Calculated properties

AlF adsorbed on Ir(111), 1.03 nm² cell
functional: harmonic free energies on optB88-vdW//rev-vdW-DF2
remark: not checked against measurements; rough, and ignores reactions
equilibrium coverage (200 °C, under 10 Pa of AlF): 13.6 per nm²
equilibrium coverage (300 °C, under 10 Pa of AlF): 11.6 per nm²
equilibrium coverage (400 °C, under 10 Pa of AlF): 11.6 per nm²

O-covered Rh(111) surface (atomic O adlayer), 1.01 nm² cell
functional: harmonic free energies on rev-vdW-DF2
remark: rough, and ignores reactions
equilibrium coverage (200 °C, under 10 Pa of O2): 13.9 per nm²
equilibrium coverage (300 °C, under 10 Pa of O2): 11.9 per nm²
equilibrium coverage (400 °C, under 10 Pa of O2): 9.9 per nm²

N-covered CoSi2(110) surface with Co/Si termination (atomic N adlayer), 1.21 nm² cell
functional: harmonic free energies on RPBE//rev-vdW-DF2
remark: not checked against measurements; rough, and ignores reactions
equilibrium coverage (200 °C, under 10 Pa of N2): 0.0 per nm²
equilibrium coverage (300 °C, under 10 Pa of N2): 0.0 per nm²
equilibrium coverage (400 °C, under 10 Pa of N2): 0.0 per nm²

H* adlayer on Si-terminated ZrSi2(021) (cell axes c < a < b), 0.92 nm² cell
functional: harmonic free energies on r2SCAN+rVV10//rev-vdW-DF2
remark: not checked against measurements; rough, and ignores reactions
equilibrium coverage (200 °C, under 10 Pa of H2): 1.1 per nm²
equilibrium coverage (300 °C, under 10 Pa of H2): 1.1 per nm²
equilibrium coverage (400 °C, under 10 Pa of H2): 0.0 per nm²